Computed values

rev-vdW-DF2 run on surface-bound SiH4 on (10-11)-oriented hexagonal MoSi2 with silicon termination finished: adsorbate Si–H bond length = 1.49 Å